Crystal & Space group & Case & Theory & Remark & Work function [eV] \\
\hline
Hf2ZrIrAu2Al3 & Amm2 & (010) surface, 17.5 Å film & TM & - & 3.72 \\
AuPd2Zr(100) slab & I4/mmm & film thickness 4.0 Å & DFT (r2SCAN) & - & 4.59 \\
CoLuH3(100) slab & Cmcm & film thickness 5.3 Å & HSEsol & doubtful: this k-mesh is coarse for a metal & 2.68 \\
Sc5SbSe4(010) slab & Immm & film thickness 9.7 Å & DFT (LDA) & - & 3.42 \\
MoVS4 & - & Cl substituting for S (next to 2 Mo and 1 V) in a sheet, 1 in 24 & DFT (r2SCAN) & doubtful & 5.96 \\
CoCuSn2 & P-6m2 & (11-20) surface, 10.0 Å film & DFT (r2SCAN) & doubtful & 4.56 \\
AlCr4 & - & film with its surfaces parallel to the (110) planes, parent-cubic {310} orientation, with a thickness of about 9 Å & DFT (LDA) & doubtful: the pseudopotential, basis or grid may have caused an error & 3.42 \\
Cu2PtRh(11-20) slab & R3m & film thickness 4.0 Å & r2SCAN+SOC & - & 4.70 \\
Ag2CuSnTe4 & I-42m & (100) surface, 15.3 Å film & hybrid DFT (HSE06) & - & 5.04 \\
AlNiMoTa(110) slab & F-43m & film thickness 8.7 Å & vdW-DF3-opt2 & - & 4.64 \\
Hf6AlAs2 & P-62m & (10-10) surface, 18.8 Å film & hybrid DFT (HSE06) & - & 3.58 \\
RhPdZnAl & P4mm & (110) surface, 8.5 Å film & hybrid DFT (HSE06) & - & 4.74 \\